| Crystal | Space group | Method | Result |
|---|---|---|---|
| CaZnSi$_{2}$ | Cmcm | PBEsol | logarithmic average phonon frequency ω$_{log}$ 11.6 meV; clean-limit London penetration depth 57 nm; coherence length ξ of the defect-free superconductor 352 nm; spread of SC gap Δ(k) over the FS 105 %; product λ⟨ω²⟩ of EPC constant and mean square phonon frequency 247 meV² |
| ScIr$_{2}$Zn | Fm-3m | PBEsol | logarithmic average phonon frequency ω$_{log}$ 12.6 meV; product λ⟨ω²⟩ of EPC constant and mean square phonon frequency 86 meV²; thermodynamic critical field H$_{c}$ at 0 K 0 mT |
| Li$_{2}$HgCd | Fm-3m | PBEsol | logarithmic average phonon frequency ω$_{log}$ 8.9 meV; clean-limit London penetration depth 30 nm; coherence length ξ of the defect-free superconductor 1414 nm; product λ⟨ω²⟩ of EPC constant and mean square phonon frequency 169 meV² |
| Ac$_{2}$PdPt | Amm2 | PBEsol | logarithmic average phonon frequency ω$_{log}$ 7.7 meV; product λ⟨ω²⟩ of EPC constant and mean square phonon frequency 25 meV² |
| HfRhSi | Pnma | PBEsol | logarithmic average phonon frequency ω$_{log}$ 16.6 meV; clean-limit London penetration depth 84 nm; coherence length ξ of the defect-free superconductor 88 nm; spread of SC gap Δ(k) over the FS 35 %; product λ⟨ω²⟩ of EPC constant and mean square phonon frequency 283 meV² |
| YAl | Pm-3m | PBEsol | logarithmic average phonon frequency ω$_{log}$ 14.4 meV; product λ⟨ω²⟩ of EPC constant and mean square phonon frequency 76 meV² |
| CaAu2 | I4/mmm | PBEsol | logarithmic average phonon frequency ω$_{log}$ 6.7 meV; product λ⟨ω²⟩ of EPC constant and mean square phonon frequency 36 meV² |
| RaNbO$_{3}$ | Pm-3m | r2SCAN | logarithmic average phonon frequency ω$_{log}$ 37.5 meV; electron–phonon coupling constant times mean square phonon energy in r2SCAN 449 meV² |
| Ni$_{2}$In$_{3}$ | P-3m1 | PBEsol | logarithmic average phonon frequency ω$_{log}$ 14.3 meV; product λ⟨ω²⟩ of EPC constant and mean square phonon frequency 44 meV² |
| Na$_{2}$Au$_{3}$Si | R-3m | PBEsol | logarithmic average phonon frequency ω$_{log}$ 11.5 meV; clean-limit London penetration depth 38 nm; coherence length ξ of the defect-free superconductor 1382 nm; product λ⟨ω²⟩ of EPC constant and mean square phonon frequency 135 meV² |
| LiPd$_{2}$CuH | P4/mmm | PBEsol | logarithmic average phonon frequency ω$_{log}$ 26.3 meV; product λ⟨ω²⟩ of EPC constant and mean square phonon frequency 760 meV² |
| La$_{3}$Sc | Pm-3m | PBEsol | logarithmic average phonon frequency ω$_{log}$ 7.8 meV; clean-limit London penetration depth 63 nm; coherence length ξ of the defect-free superconductor 52 nm; spread of SC gap Δ(k) over the FS 26 %; product λ⟨ω²⟩ of EPC constant and mean square phonon frequency 82 meV² |